First-principles data

| Crystal | System | Functional | Remark | ¹⁷O quadrupolar coupling constant C_Q [MHz] | Electric field gradient asymmetry parameter |
|---|---|---|---|---|---|
| a-InGaZnO4 (low density, 4.75 g/cc) | O atom (bonded to 1 In, 1 Ga and 1 Zn at 1.82 to 2.10 Å) (the higher in coupling of 2 such), pristine structure from quench run 8 | r2SCAN | such values missed their lab check; a learned potential made the glass | 5.86 | 0.51 |